DFT results

Q: What does r2SCAN on HSE06 geometries give for Ga-site Mn adjacent to Ga-site Cd (Mn_Ga–Cd_Ga) in hexagonal GaN (charge 0, spin 3/2, about Cs symmetry, nucleus: Ga with 4 N at 1.94 to 1.97 Å, 3.17 Å from the atom with the most spin, mean of 2 alike)?
A: The e²qQ/h for ⁶⁹Ga is 7.53 MHz and the site spin magnetisation (Voronoi-cell integration) is 0.006 electrons.

Task: estimate the HSE06 result for Ga-site Li adjacent to Ga-site Be (Li_Ga–Be_Ga) in beta-Ga₂O₃ [#12] (charge 0, spin 1/2, on the Ga site with 4 O at a mean 1.84 Å and the Ga site with 4 O at a mean 1.84 Å, about C1 symmetry, nucleus: Ga with 6 O at 1.94 to 2.08 Å, 1.96 Å from the atom with the most spin).
Answer: e²qQ/h for ⁶⁹Ga 11.1 MHz, asymmetry parameter of the electric-field-gradient (EFG) tensor 0.04, site spin magnetisation (Voronoi-cell integration) -0.005 electrons, s-orbital spin population in the atom's PAW sphere -0.003 electrons, p-orbital spin population in the atom's PAW sphere -0.005 electrons and Nd↑ − Nd↓ in the atom's PAW sphere 0.001 electrons